Q: What does r2SCAN meta-GGA give for Y2NiRuZn (Imm2)?
A: The electron occupation of the 4d subshell per yttrium atom is 2.1, the occupied Y 4d band center relative to the Fermi level is -2.21 eV, the electron occupation of the 3d subshell per nickel atom is 8.9, the occupied Ni 3d band center relative to the Fermi level is -1.87 eV, the electron occupation of the 4d subshell per ruthenium atom is 7.7 and the occupied Ru 4d band center relative to the Fermi level is -1.96 eV.

Q: What does r²SCAN+U give for Co2CrV3(PO4)6 (P1)?
A: The electron occupation of the 3d subshell per cobalt atom is 7.1, the DOS-weighted average of E − E_VBM over occupied Co 3d states is -4.16 eV, the electron occupation of the 3d subshell per chromium atom is 4.0, the DOS-weighted average of E − E_VBM over occupied Cr 3d states is -3.28 eV, the electron occupation of the 3d subshell per vanadium atom is 3.0 and the DOS-weighted average of E − E_VBM over occupied V 3d states is -3.88 eV.

Task: estimate the r2SCAN meta-GGA result for tetragonal Au12Sr (No. 139).
Answer: electron occupation of the 5d subshell per gold atom 9.8 and occupied Au 5d band center relative to the Fermi level -4.25 eV

Q: What does r2SCAN meta-GGA give for tetragonal InNb2Rh2 (No. 127)?
A: The electron occupation of the 5p subshell per indium atom is 2.2 and the occupied In 5p band center relative to the Fermi level is -3.40 eV.

Task: estimate the r²SCAN+U result for monoclinic B2FeO6Sr2 (No. 12).
Answer: electron occupation of the 3d subshell per iron atom 6.2, DOS-weighted average of E − E_VBM over occupied Fe 3d states -3.44 eV, electron occupation of the 2p subshell per boron atom 1.0, DOS-weighted average of E − E_VBM over occupied B 2p states -5.88 eV, electron occupation of the 2p subshell per oxygen atom 5.1 and DOS-weighted average of E − E_VBM over occupied O 2p states -4.17 eV

Q: What does r2SCAN meta-GGA give for cubic CN3Ti4 (No. 221)?
A: The electron occupation of the 3d subshell per titanium atom is 2.5, the occupied Ti 3d band center relative to the Fermi level is -4.04 eV, the electron occupation of the 2p subshell per carbon atom is 3.4, the occupied C 2p band center relative to the Fermi level is -3.97 eV, the electron occupation of the 2p subshell per nitrogen atom is 4.2 and the occupied N 2p band center relative to the Fermi level is -5.38 eV.

Task: estimate the r2SCAN meta-GGA result for hexagonal BrCo2Gd2 (No. 187).
Answer: electron occupation of the 4p subshell per bromine atom 5.4 and occupied Br 4p band center relative to the Fermi level -6.01 eV

Task: estimate the r²SCAN+rVV10 result for RbPdVS4 (I4/mcm).
Answer: electron occupation of the 3p subshell per sulfur atom 4.5 and DOS-weighted average of E − E_VBM over occupied S 3p states -2.48 eV

Task: estimate the r2SCAN meta-GGA result for rhombohedral B2BaO6Te (No. 148).
Answer: electron occupation of the 5p subshell per barium atom 5.9, DOS-weighted average of E − E_VBM over occupied Ba 5p states -11.52 eV, electron occupation of the 2p subshell per boron atom 1.0, DOS-weighted average of E − E_VBM over occupied B 2p states -5.39 eV, electron occupation of the 5s subshell per tellurium atom 1.8 and DOS-weighted average of E − E_VBM over occupied Te 5s states -8.81 eV

Task: estimate the r²SCAN+U result for triclinic CoFe3O24P6V2 (No. 1).
Answer: electron occupation of the 3d subshell per cobalt atom 6.7, DOS-weighted average of E − E_VBM over occupied Co 3d states -5.03 eV, electron occupation of the 3d subshell per iron atom 5.6, DOS-weighted average of E − E_VBM over occupied Fe 3d states -5.94 eV, electron occupation of the 3d subshell per vanadium atom 3.0 and DOS-weighted average of E − E_VBM over occupied V 3d states -1.86 eV

Q: What does r²SCAN+rVV10 give for tetragonal AsBi2Sc2Sr2 (No. 139)?
A: The electron occupation of the 4s subshell per arsenic atom is 1.6, the occupied As 4s band center relative to the Fermi level is -11.88 eV, the electron occupation of the 4p subshell per arsenic atom is 4.3 and the occupied As 4p band center relative to the Fermi level is -3.86 eV.

Q: What does r²SCAN+rVV10 give for Cs4PbU3S12 (Im-3m)?
A: The electron occupation of the 5f subshell per uranium atom is 2.8, the DOS-weighted average of E − E_VBM over occupied U 5f states is -1.50 eV, the electron occupation of the 3p subshell per sulfur atom is 4.4 and the DOS-weighted average of E − E_VBM over occupied S 3p states is -1.94 eV.

Task: estimate the r2SCAN meta-GGA result for La4MnOSe6 (P63mc).
Answer: electron occupation of the 5d subshell per lanthanum atom 1.6, DOS-weighted average of E − E_VBM over occupied La 5d states -2.75 eV, electron occupation of the 4f subshell per lanthanum atom 0.2, DOS-weighted average of E − E_VBM over occupied La 4f states -1.81 eV, electron occupation of the 3d subshell per manganese atom 5.3 and DOS-weighted average of E − E_VBM over occupied Mn 3d states -2.93 eV

Q: What does r2SCAN meta-GGA give for Pt9ZnSn2 (P4/mmm)?
A: The electron occupation of the 5d subshell per platinum atom is 9.0, the occupied Pt 5d band center relative to the Fermi level is -3.31 eV, the electron occupation of the 3d subshell per zinc atom is 10, the occupied Zn 3d band center relative to the Fermi level is -6.94 eV, the electron occupation of the 5s subshell per tin atom is 1.5 and the occupied Sn 5s band center relative to the Fermi level is -7.87 eV.

Task: estimate the r²SCAN+U+rVV10 result for monoclinic AgCl6CsMn2 (No. 15).
Answer: electron occupation of the 5p subshell per cesium atom 6.0, DOS-weighted average of E − E_VBM over occupied Cs 5p states -6.88 eV, electron occupation of the 4d subshell per silver atom 9.9, DOS-weighted average of E − E_VBM over occupied Ag 4d states -1.72 eV, electron occupation of the 3d subshell per manganese atom 5.2 and DOS-weighted average of E − E_VBM over occupied Mn 3d states -3.13 eV

Q: What does r2SCAN meta-GGA give for orthorhombic H4LuRu (No. 40)?
A: The electron occupation of the 1s subshell per hydrogen atom is 1.1 and the occupied H 1s band center relative to the Fermi level is -6.67 eV.